Computed values

r²SCAN gives Al₅As₃S₃ in Pmm2, no. 25 a mean longitudinal optical phonon energy of 47 meV.